{"compound": "Nb2Ni7", "space_group": "C2/m", "system": "(130) surface, no spin", "method": "r²SCAN", "workfunction [eV]": 4.52}
{"compound": "ZrIr2", "space_group": "Fd-3m", "system": "(211) surface", "method": "r²SCAN", "workfunction [eV]": 4.26}
{"compound": "tetragonal Ir₂Hf(118)", "space_group": "I4₁/amd, tetragonal", "method": "r²SCAN", "workfunction [eV]": 4.59}
{"compound": "Dy2PtAl4Si2", "space_group": "I4/mmm", "system": "(101) surface", "method": "r²SCAN", "workfunction [eV]": 3.95}
{"compound": "Sc2Ir6B", "space_group": "Fm-3m", "system": "(331) surface", "method": "r²SCAN", "workfunction [eV]": 4.53}
{"compound": "orthorhombic CoZr₂Sc(010)", "space_group": "Pnma, orthorhombic", "system": "non-spin-polarized", "method": "r²SCAN", "workfunction [eV]": 3.05}
{"compound": "monoclinic Zr₂HfO(33-1)", "space_group": "C2/c, monoclinic", "method": "r²SCAN", "workfunction [eV]": 3.10}
{"compound": "Cu2MoBr6", "space_group": "R-3", "system": "(0001) surface", "method": "r²SCAN+rVV10", "workfunction [eV]": 6.00}
{"compound": "tetragonal AlAuNi₂(001)", "space_group": "P4/mmm, tetragonal", "system": "non-spin-polarized", "method": "r²SCAN", "workfunction [eV]": 4.89}
{"compound": "monoclinic InBiS₂(100)", "space_group": "P2₁/m, monoclinic", "method": "r²SCAN+rVV10", "workfunction [eV]": 4.72}
{"compound": "hexagonal NbSc₂B₆(21-31)", "space_group": "P6/mmm, hexagonal", "method": "r²SCAN", "workfunction [eV]": 3.65}
{"compound": "hexagonal CoMoP₂(10-12)", "space_group": "P6₃/mmc, hexagonal", "system": "non-spin-polarized", "method": "PBEsol", "workfunction [eV]": 4.89}
{"compound": "orthorhombic Ni₆TaZr(001)", "space_group": "Pmma, orthorhombic", "system": "non-spin-polarized", "method": "r²SCAN", "workfunction [eV]": 4.68}
{"compound": "orthorhombic Pt₂Ca₃Si₂(210)", "space_group": "Pbcm, orthorhombic", "method": "r²SCAN", "workfunction [eV]": 2.94}
{"compound": "tetragonal TaTe₄(100)", "space_group": "P4/mcc, tetragonal", "method": "PBEsol", "workfunction [eV]": 4.72}
{"compound": "orthorhombic YGe₃(111)", "space_group": "Cmcm, orthorhombic", "method": "r²SCAN", "workfunction [eV]": 3.74}